First-principles data

Compound & Case & Method & Remark & Result \\
\hline
amorphous InGaZnO_x (In/Ga/Zn molar ratio 1/1/4) & O atom (neighbours Zn at 1.90 Å (which has 3 O), Zn at 1.95 Å (4 O), In at 2.14 Å (6 O); 2.79 Å from the defect) at an O vacancy (charge +1; the missing O was bonded to 1 In and 3 Zn; nearest metals Zn at 1.7 Å, Zn at 1.7 Å, Zn at 1.9 Å, In at 2.4 Å and Ga at 3.6 Å) & r2SCAN & not checked against measurements; a learned potential made the glass; this form is never the stable one in HSE06 & isotropic ¹⁷O hyperfine coupling -66.4 MHz; principal ¹⁷O hyperfine value (smallest in size) -51.8 MHz; principal ¹⁷O hyperfine value (middle in size) -52.2 MHz; principal ¹⁷O hyperfine value (largest in size) -95.2 MHz \\
amorphous Ta2O5 with 4.7 OH per nm² & reaction O-H* + Si(nPr)(OMe)3 → O-Si(nPr)(OMe)2* + MeOH (Si(nPr)(OMe)3 = trimethoxy(propyl)silane), 1.27 nm² cell & HSE06-D3(BJ)//r²SCAN+rVV10 & not checked against measurements; one patch of a glass that a learned potential made; other bonds change too; the slab has a lower form & reaction energy (from the separated reactants to the adsorbed products) -2.09 eV; reaction energy (from the separated reactants to the separated products) -1.31 eV; desorption energy of the gaseous product 0.78 eV \\